Calculated properties

Ca6CoCr5O24 in I-4m2, element: O
functional: r²SCAN+U
surface oxygen vacancy formation energy: -0.64 eV

Ni5O8 in R-3m, element: O, face: (0 0 1)
functional: r²SCAN+U
surface oxygen vacancy formation energy: 0.92 eV

barium metatantalate (BaTa2O6) in Cmcm
functional: r²SCAN
surface oxygen vacancy formation energy: 5.28 eV

CoVO4 in Cmcm, element: O
functional: r²SCAN+U
surface oxygen vacancy formation energy: 0.38 eV